First-principles data

Within transition-state theory on HSE06-D3(BJ)//r2SCAN+rVV10, the reaction Ru(chd)(CO)3 → Ru(chd)(CO)2* + CO (Ru(chd)(CO)3 = tricarbonyl(1,3-cyclohexadiene)ruthenium) on amorphous SiO2 surface with an OH density of 4.1 nm⁻² (in-plane cell area 1.45 nm², pressure of the gas 10 Pa) (remark: not checked against measurements; one patch of a glass that a learned potential made; the slab has a lower form; with estimated vibrations) is found to have an Arrhenius activation energy of the gaseous product's desorption step, 250 °C of 0.11 eV and a log10 k_des (k_des in s⁻¹) for the gaseous product at 250 °C of 12.4.